| crystal | space group | case | functional | result |
|---|---|---|---|---|
| Be4 P1 Pd5 (0 1 0) | Cmmm | - | RPBE | adsorption energy of H by RPBE -0.11 eV; adsorption energy of S by RPBE -0.38 eV; adsorption energy of H less that of S by RPBE 0.27 eV |
| InSi4S | R-3m | - | the study of doping limits (r2SCAN+rVV10, against HSE06's band edges) | p-type doping limit above the valence-band top -0.08 eV; n-type doping limit below the conduction-band bottom -0.60 eV |
| C9 Rb1 | P63/mmc | - | r²SCAN | net moment 0.00 μB per atom |
| Fe3 Ta4 (0001) | P6/mmm | - | r²SCAN | surface energy 2.97 J/m² |
| Nb8 O1 (0 1 1) | Fmmm | - | r²SCAN | surface energy 2.39 J/m² |
| K4 Se4 Sn1 | P-43n | - | r2SCAN+rVV10 | calculated band gap 2.54 eV |
| EuHg7Zn8Se8S8 | R3m | - | HSE | calculated band gap 0.47 eV |
| As1 Pt1 Sb1 | P213 | - | r2SCAN+rVV10 | energy of formation -0.55 eV per atom |
| ordered W0.875Mo0.125 | Im-3m | - | r²SCAN | shear modulus 154 GPa; Young's modulus 397 GPa |
| HgAs2O6 | P-31m | (10-11) surface | r2SCAN+rVV10 | surface energy 0.98 J/m² |
| Ba1 Ca1 O4 Si1 (1 1 1) | Pnma | - | r²SCAN | surface energy 0.81 J/m² |
| Ni2 Pd3 | C2/c | neutral nickel monovacancy (V_Ni) | r²SCAN | change of the net moment by a vacancy -0.68 μB |
| Bi2 S1 Se2 | Pnma | - | vdW-DF-cx | energy of formation -0.38 eV per atom |
| ThPd2Si2 | I4/mmm | - | r²SCAN | bulk modulus 155 GPa |
| Ba5 Nb2 O11 | C2/c | - | r²SCAN | hole self-trapping energy 0.99 eV; depth of the self-trapped hole's level 2.07 eV |
| Bi1 Na1 Ni1 O6 W1 | P21 | - | r2SCANh | calculated least direct gap 3.60 eV; density 8.12 g/cm³; energy above competing phases 37 meV/atom |